DFT results

When the initial uptake of MoO2Cl2 after the inhibitor butanal (100 Pa; a full layer wherever it stays) on clean W(110) surface versus an a-HfO2 surface with 6.7 OH groups per nm² (p_precursor = 10 Pa) is calculated with transition-state theory on optB88-vdW//r2SCAN+rVV10 (no better than guessing on published processes) (remark: r2SCAN+rVV10 missed its lab check on sticking probabilities; first steps on ideal surfaces, not a film's selectivity; one patch of a glass that a learned potential made; the limits are for a further step that takes 1 s or no time; this approach missed its lab check on selectivity; uptake on HfO2 is rough; uptake on W(110) may be too high), the lower limit of log10 of the uptake-rate ratio W(110)/HfO2 at 400 °C is -4.5, the lower limit of log10 of the uptake-rate ratio W(110)/HfO2 at 550 °C is -6.9, the upper bound on log10 of the uptake-rate ratio, W(110) to HfO2, at 400 °C is 0.0 and the upper bound on log10 of the uptake-rate ratio, W(110) to HfO2, at 550 °C is 0.1.